Formula & System & Theory & Remark & Impurity segregation energy, bulk Cu interstitial site as zero (negative = exothermic segregation) [eV] \\
\hline
H-doped Σ3 (111)[1$\bar{1}$0] symmetric tilt grain boundary of fcc Cu & X_Cu substitutional at the GB, distance to GB plane 3.0 Å, one X atom per 0.66 nm² & DFT-r2SCAN & this method missed its lab check; the solute relaxes over 1 Å off that site & 0.89 \\